Simulation summary

Calculations on polar Pca2₁ HfO2 containing Y on 6.25% of cation sites together with compensating O-site vacancies on 1.56% of O sites (clamped to the polar phase's (111) plane at -2% biaxial strain, in its own lowest orientation, one quasi-random Hf30Y2O63 cell) with r²SCAN+rVV10 yield a CN_eff(Y) of 6.4, a mean bond length around Y of 2.238 angstrom, a CN_eff(Hf) of 6.7, a mean bond length around Hf of 2.116 angstrom, a CN_eff(O) of 3.4 and a mean bond length around O of 2.119 angstrom.

With r²SCAN+rVV10, we obtain for polar orthorhombic (Pca21) HfO2 with Y on 6.25% of the cation sites and H on 3.12% of the anion sites (stress-free, one quasi-random Hf30Y2O62H2 cell) a CN_eff(Y) of 6.9, a mean bond length around Y of 2.252 angstrom, a CN_eff(Hf) of 6.8, a mean bond length around Hf of 2.129 angstrom, a CN_eff(O) of 3.4 and a mean bond length around O of 2.133 angstrom.